Crystal  Space group  Case  Functional  Remark  Result
La₄Se₃  R3̄m, No. 166  -  r2SCAN+rVV10  -  average volume per atom 31.0 A^3/atom
B2 HfCo  -  neutral hafnium monovacancy, Hf-rich  DFT-r2SCAN  ends as Co on Hf's site beside a vacancy of Co  formation energy E_f 3.38 eV